Computed values

Formula	Symmetry	System	Functional	Remark	Result
Ag4LaSn	F-43m	neutral vacancy on the La sublattice, 24-atom simulation cell, with respect to the elemental phases	PBEsol	-	formation energy E_f 1.81 eV
Cu4RhTi	F-43m	neutral vacancy on the Ti sublattice, 24-atom simulation cell	LDA	-	DOS within ~0.4 eV of E_F 0.636 states/eV per atom
Al3CdPd12	Im-3m	-	mBEEF	-	DOS within ~0.4 eV of E_F 0.737 states/eV per atom
LuAgTe2	P-3m1	-	r2SCAN	-	lattice parameter a 4.308 Å; c-axis length 6.983 Å
hexagonal Si3Ti5	-	substitutional Hf on the Ti site (8-fold site), on 1 of 30 sublattice sites	r2SCAN+SOC	-	DOS within ~0.4 eV of E_F 0.641 states/eV per atom
Cu2InAlSe4	I-42m	(100) surface, 5.7 Å film	vdW-DF2	-	computed min. direct gap 0.945 eV
L12 Rh3Ta(1 1 1) surface	Pm-3m	t_film = 8.9 Å	vdW-DF3-opt1	-	workfunction 5.17 eV
As2La(0 1 0) surface	P21/c	t_film = 13.7 Å	rev-vdW-DF2	doubtful: it includes the strain energy of another functional's geometry	surface energy per unit area 0.95 J m-2